Simulation summary

- ordered Ta0.5Nb0.5Rh [P4/mmm, no. 123]: DFT (r2SCAN) plasma frequency 7.41 eV, rms Fermi velocity 6.63 ×10⁵ m/s, resistivity times mean free path 6.21 ×10⁻¹⁶ Ω m², lowest plasma frequency 7.28 eV, highest plasma frequency 7.67 eV, resistivity times mean free path along best axis 5.91 ×10⁻¹⁶ Ω m²
- W3CrP8 [Cm, no. 8]: DFT (r2SCAN) plasma frequency 1.34 eV, rms Fermi velocity 2.45 ×10⁵ m/s, resistivity times mean free path 73.1 ×10⁻¹⁶ Ω m², lowest plasma frequency 1.11 eV, highest plasma frequency 1.66 eV, resistivity times mean free path along best axis 50.9 ×10⁻¹⁶ Ω m²
- Au5InGe [P4/mmm, no. 123]: DFT (r2SCAN) plasma frequency 7.10 eV, rms Fermi velocity 10.8 ×10⁵ m/s, resistivity times mean free path 11.0 ×10⁻¹⁶ Ω m², lowest plasma frequency 6.48 eV, highest plasma frequency 7.38 eV, resistivity times mean free path along best axis 10.2 ×10⁻¹⁶ Ω m²
- Ta6S [C2/c]: DFT (r2SCAN) plasma frequency 1.48 eV, rms Fermi velocity 1.60 ×10⁵ m/s, resistivity times mean free path 38.8 ×10⁻¹⁶ Ω m², lowest plasma frequency 1.35 eV, highest plasma frequency 1.59 eV, resistivity times mean free path along best axis 35.6 ×10⁻¹⁶ Ω m²
- Ti2MnFe [Fm-3m, no. 225]: DFT (r2SCAN) plasma frequency 5.87 eV, rms Fermi velocity 4.31 ×10⁵ m/s, resistivity times mean free path 6.61 ×10⁻¹⁶ Ω m², spin polarisation of current 3 %
- NbCoB [Pnma, no. 62]: DFT (r2SCAN) plasma frequency 3.35 eV, rms Fermi velocity 2.64 ×10⁵ m/s, resistivity times mean free path 12.5 ×10⁻¹⁶ Ω m², lowest plasma frequency 3.07 eV, highest plasma frequency 3.68 eV, resistivity times mean free path along best axis 10.9 ×10⁻¹⁶ Ω m²
- Y3Zn4Si2 [C2/m, no. 12]: DFT (r2SCAN) plasma frequency 3.11 eV, rms Fermi velocity 4.29 ×10⁵ m/s, resistivity times mean free path 23.5 ×10⁻¹⁶ Ω m², lowest plasma frequency 2.18 eV, highest plasma frequency 3.49 eV, resistivity times mean free path along best axis 18.6 ×10⁻¹⁶ Ω m²
- Y2FeB [R3m, no. 160]: r²SCAN+rVV10 plasma frequency 2.52 eV, rms Fermi velocity 2.87 ×10⁵ m/s, resistivity times mean free path 26.7 ×10⁻¹⁶ Ω m², lowest plasma frequency 1.63 eV, highest plasma frequency 2.86 eV, resistivity times mean free path along best axis 22.4 ×10⁻¹⁶ Ω m²
- ZrPd4Au7 [P-1]: DFT (r2SCAN) plasma frequency 4.09 eV, rms Fermi velocity 5.46 ×10⁵ m/s, resistivity times mean free path 17.4 ×10⁻¹⁶ Ω m², lowest plasma frequency 3.73 eV, highest plasma frequency 4.59 eV, resistivity times mean free path along best axis 14.1 ×10⁻¹⁶ Ω m²
- Y6NiS4 [Cmcm, no. 63]: DFT (r2SCAN) plasma frequency 2.70 eV, rms Fermi velocity 3.70 ×10⁵ m/s, resistivity times mean free path 26.8 ×10⁻¹⁶ Ω m², lowest plasma frequency 1.88 eV, highest plasma frequency 3.30 eV, resistivity times mean free path along best axis 18.6 ×10⁻¹⁶ Ω m²
- Sc4Mg3Fe [P4/mmm, no. 123]: DFT (r2SCAN) plasma frequency 3.28 eV, rms Fermi velocity 3.64 ×10⁵ m/s, resistivity times mean free path 18.7 ×10⁻¹⁶ Ω m², lowest plasma frequency 1.02 eV, highest plasma frequency 3.95 eV, resistivity times mean free path along best axis 13.2 ×10⁻¹⁶ Ω m²
- PtAu3Bi6 [P21/c, no. 14]: r²SCAN+rVV10 plasma frequency 3.79 eV, rms Fermi velocity 5.97 ×10⁵ m/s, resistivity times mean free path 21.6 ×10⁻¹⁶ Ω m², lowest plasma frequency 3.68 eV, highest plasma frequency 3.87 eV, resistivity times mean free path along best axis 20.8 ×10⁻¹⁶ Ω m²
- Y2Cu [C2/m]: DFT (r2SCAN) plasma frequency 2.44 eV, rms Fermi velocity 2.70 ×10⁵ m/s, resistivity times mean free path 24.5 ×10⁻¹⁶ Ω m², lowest plasma frequency 1.79 eV, highest plasma frequency 2.90 eV, resistivity times mean free path along best axis 18.8 ×10⁻¹⁶ Ω m²
- Zr2Cu3 [P4/nmm, no. 129]: DFT (r2SCAN) plasma frequency 3.34 eV, rms Fermi velocity 4.57 ×10⁵ m/s, resistivity times mean free path 21.3 ×10⁻¹⁶ Ω m², lowest plasma frequency 2.17 eV, highest plasma frequency 3.79 eV, resistivity times mean free path along best axis 16.9 ×10⁻¹⁶ Ω m²
- ThRe4P2 [Cmmm, no. 65]: DFT (r2SCAN) plasma frequency 2.86 eV, rms Fermi velocity 4.32 ×10⁵ m/s, resistivity times mean free path 27.5 ×10⁻¹⁶ Ω m², lowest plasma frequency 1.79 eV, highest plasma frequency 3.31 eV, resistivity times mean free path along best axis 19.5 ×10⁻¹⁶ Ω m²
- Sc3Mg2In [P4/mmm, no. 123]: DFT (r2SCAN) plasma frequency 3.26 eV, rms Fermi velocity 3.39 ×10⁵ m/s, resistivity times mean free path 17.2 ×10⁻¹⁶ Ω m², lowest plasma frequency 2.95 eV, highest plasma frequency 3.40 eV, resistivity times mean free path along best axis 15.8 ×10⁻¹⁶ Ω m²